DFT results

Formula  System  Method  Remark  ΔE(Zn_Ir–V_Ir) vs. the lowest-energy Zn configuration there [eV]
migration of zinc in the plane of the coincidence interface between Ir(111) and the Ti-terminated (111) face of TiN  lattices matched 16:13 by surface cells, in-plane rotation 13.9°, TiN lattice strained to fit by 0.8% and 0.8%  RPBE  the same calculation in r2SCAN missed its lab check; an idealized interface; metastable, as the host can rebuild around the defect  1.19